Simulation summary

Within SCAN, hexagonal RbIrTe2 (P63/mmc) (in the CsIrTe2 lattice) is found to have a calculated minimum direct band gap of 1.154 eV.
monoclinic Ag2SiSe3 (P21/c) was studied in r²SCAN50, where its calculated minimum direct band gap equals 4.409 eV.
tetragonal GaAlN2 (P-4m2) was studied in M05, where its calculated minimum direct band gap equals 5.095 eV.
rhombohedral barium hexafluoronickelate(IV) (R-3m) (ε_[1-100] = -1%, uniaxial) was studied in hybrid DFT (HSE06), where its calculated minimum direct band gap equals 3.877 eV.
trigonal Sc2InAlN4 (P3m1) was studied in DD-RSH-CAM, where its calculated minimum direct band gap equals 2.987 eV.
Within DFT (PBEsol), hexagonal barium aluminate (P6322) is found to have a calculated minimum direct band gap of 4.130 eV. Experiment gives BaAl2O4 (P63) a band gap of 5.8 eV (approximate).
tetragonal TiSi4C5 (I-4) ((001) biaxial strain, ε∥ = +3.6%, ε⊥ = 0) was studied in revTPSS, where its calculated minimum direct band gap equals 1.943 eV.
Within HSE06+D3(BJ), rhombohedral GaBP2 (R3m) (ε_[1-100] = +3%, uniaxial) is found to have a calculated minimum direct band gap of 1.763 eV.
Within DFT (PBEsol), Cu2AlBS4 (I-4) (-0.8% biaxial strain in the (001) plane) is found to have a calculated minimum direct band gap of 1.871 eV.
Within r²SCAN+rVV10, rhombohedral MgAl2Se4 (R-3m) is found to have a calculated minimum direct band gap of 1.744 eV.
monoclinic CsNaNb2O6 (Pm) was studied in hybrid DFT (HSE06), where its calculated minimum direct band gap equals 4.103 eV.
tetragonal BaAg2S2 (I41/amd) was studied in MS-PBEl, where its calculated minimum direct band gap equals 2.585 eV.
trigonal SnInPSe (P3m1) (in the SnInAsSe lattice) was studied in HSE06+D3(BJ), where its calculated minimum direct band gap equals 0.432 eV.
orthorhombic IGZO (Imma) was studied in DFT (r2SCAN), where its calculated minimum direct band gap equals 2.292 eV. When InGaZnO4 (R-3m) is measured, the band gap is 3.5 eV (single crystal).
orthorhombic BaCaBeSb2 (Cmc21) was studied in hybrid DFT (HSE06), where its calculated minimum direct band gap equals 0.842 eV.
tetragonal LiLa2CuO2S2 (P-4m2) (-0.8% equibiaxial strain in (100)) was studied in hybrid DFT (HSE06), where its calculated minimum direct band gap equals 3.326 eV.
Within WC, rhombohedral InAl3N4 (R3m) is found to have a calculated minimum direct band gap of 1.441 eV.
Within r²SCAN+D3(BJ)-ATM, monoclinic YGaN2 (P2/m) (in the ScGaN2 lattice) is found to have a calculated minimum direct band gap of 1.451 eV.
LuHAt2 (P63/mmc) (at 1 GPa) was studied in MVS, where its calculated minimum direct band gap equals 3.714 eV.
monoclinic SnPb3F4Br4 (Cm) (uniaxial [010] strain of +1.6%, laterally clamped) was studied in hybrid DFT (HSE06), where its calculated minimum direct band gap equals 3.345 eV.
Within hybrid DFT (HSE06), rhombohedral BeHg2ZnTe4 (R3m) ((10-10) biaxial strain, ε∥ = +2.4%, ε⊥ = 0) is found to have a calculated minimum direct band gap of 0.602 eV, an energy difference ΔE with respect to the unstrained lattice of 11.45 meV per atom and a ⟨σ∥⟩ (tension positive) of 2.380 GPa.
Within WC, trigonal HgMg5S3Se3 (P3m1) is found to have a calculated minimum direct band gap of 1.204 eV.
trigonal Zn5S4Te (P3m1) was studied in MGGAC, where its calculated minimum direct band gap equals 1.214 eV.
Within hybrid DFT (HSE06), MoSeTe (R3m) (+3% biaxial strain in the (0001) plane) is found to have a calculated minimum direct band gap of 1.533 eV.